Computed values

Br8K3SnTl3 (space group R-3m)
functional: r2SCAN+rVV10
volume: 37.5 Å³ per atom